DFT results

Q: What does HSE06 give for Hf_Ga defect near the interface between amorphous HfO2 and the amorphous InGa3Zn2O8 beneath it (3.8 Å into the amorphous InGa3Zn2O8 from interface 1, at a site bonded to 5 O) (remark: one site in one model)?
A: The net spin moment (charge state +1) is 0.00 μB, the length of the Hf atom's shortest bond, to O (charge state +1) is 2.046 Å and the intrinsic atomic orbital (IAO) charge of the Hf atom (charge state +1) is 1.62 e.

Task: estimate the HSE06 result for a regular Si-Si bond with added H and OH near the interface of Si4O5N2 on Si(001) (0.1 Å into the amorphous Si4O5N2 from interface 2) (remark: one site in one model; its depth differs with its charge).
Answer: net spin moment (charge state +1) 1 μB and largest Hirshfeld spin of one atom, on Si (charge state +1) 0.47 μB

Task: estimate the HSE06 result for interstitial H near the interface of HfO2 on GaAs(110) (5.4 Å into the amorphous HfO2 from interface 1, the upper (110) face of GaAs against HfO2, bonded to 1 O at charge +1, bonded to 2 Hf at charge -1) (remark: one site in one model).
Answer: net spin moment (charge state +1) 0.00 μB, length of the H atom's shortest bond, to O (charge state +1) 0.974 Å and intrinsic atomic orbital (IAO) charge of the H atom (charge state +1) 0.37 e

Task: estimate the r2SCAN+rVV10 result for free-standing monolayer h-BN with a four-atom hole (one B and its three neighbours) (in a periodic sheet of 68 atoms).
Answer: net spin moment 0.00 μB, radius of the widest straight channel through the sheet (to the nuclei) 2.34 Å, out-of-plane buckling 0.00 Å and largest displacement of an atom as the defect relaxes 0.27 Å

Q: What does HSE06 give for an O vacancy with 2 N in place of 2 O beside it near the interface of amorphous SiO2 on amorphous InGaZnO4 (0.7 Å into the amorphous InGaZnO4 from interface 2) (remark: one site in one model; its depth differs with its charge)?
A: The net spin moment (charge state -2) is 0.00 μB.

Q: What does HSE06 give for a C vacancy with added 3 H near the interface of SiO2 on the polar faces of 4H-SiC (3.8 Å into the 4H-SiC from interface 1, the Si face, (0001), of 4H-SiC against SiO2) (remark: one site in one model)?
A: The net spin moment (charge state +1) is 0.00 μB.

Q: What does HSE06 give for an As vacancy near the interface of Al2O3 on In0.5Ga0.5As(110) (7.1 Å into the In0.5Ga0.5As from interface 1, the upper (110) face of In0.5Ga0.5As against Al2O3, at a site bonded to 2 Ga + 2 In) (remark: one site in one model)?
A: The net spin moment (charge state -2) is 1 μB, the shortest distance across the vacancy, Ga-In (charge state -2) is 2.75 Å and the largest Hirshfeld spin of one atom, on In (charge state -2) is 0.22 μB.

Q: What does HSE06 give for H interstitial near the Si(111) interface with Si3N4 (1.3 Å into the amorphous Si3N4 from interface 2, bonded to 1 N at charge +1, bonded to 1 N at charge -1) (remark: one site in one model; its rebonding leaves an atom further out short of a bond; the H stays a proton, with its electrons on the stack's own atoms)?
A: The net spin moment (charge state 0) is 1 μB, the length of the H atom's shortest bond, to N (charge state 0) is 1.013 Å, the intrinsic atomic orbital (IAO) charge of the H atom (charge state 0) is 0.31 e and the largest Hirshfeld spin of one atom, on Si (charge state 0) is 0.44 μB.

Q: What does HSE06 give for a Ga dangling bond (backed by three N) with added CH3 near the interface of Si3N4 on the polar faces of GaN (0.6 Å into the GaN from interface 1, the Ga face, (0001), of GaN against Si3N4) (remark: one site in one model; its depth differs with its charge)?
A: The net spin moment (charge state +1) is 1 μB and the largest Hirshfeld spin of one atom, on N (charge state +1) is 0.55 μB.

Q: What does HSE06 give for a Si vacancy with added H near the interface of pseudomorphic Si0.75Ge0.25 on Si(001) (3.4 Å into the Si0.75Ge0.25 from interface 1) (remark: one site in one model)?
A: The net spin moment (charge state -1) is 0.00 μB, the length of the H atom's shortest bond, to Si (charge state -1) is 1.490 Å and the intrinsic atomic orbital (IAO) charge of the H atom (charge state -1) is -0.09 e.

Q: What does RPBE-D3(0) on r2SCAN+rVV10 geometries give for a lone B atom on free-standing 2D h-BN with a 6-atom ring vacancy, the pore rim of 6 atoms each carrying one H (at the transition state for passing through) (remark: bonds of the sheet break open; changing places with one of the sheet's atoms may be far easier)?
A: The net spin moment is 1 μB.

Q: What does HSE06 give for interstitial hydrogen near the interface between amorphous HfO2 and the underlying amorphous In2O3 (2.3 Å into the amorphous In2O3 from interface 1, bonded to 1 O at charge +1, bonded to 2 In at charge -1) (remark: one site in one model)?
A: The net spin moment (charge state +1) is 0.00 μB, the length of the H atom's shortest bond, to O (charge state +1) is 0.972 Å and the intrinsic atomic orbital (IAO) charge of the H atom (charge state +1) is 0.38 e.